V_Ta^× (next to 8 Ta) in MoTa3 (Fm-3m) (32-atom cell) was studied in r²SCAN, where its density of states within about 0.4 eV of the Fermi level equals 1.067 states/eV per atom.